{"formula": "Mo₂NNb₂O₉", "sg": "P1, No. 1", "case": "middle dopant pair", "xc": "r2SCAN meta-GGA", "minimum N–N separation [angstrom]": 3.764}
{"formula": "NNa₆Np₂O₇", "sg": "Cm, No. 8", "case": "middle dopant pair", "xc": "DFT (PBEsol)", "minimum N–N separation [angstrom]": 3.304}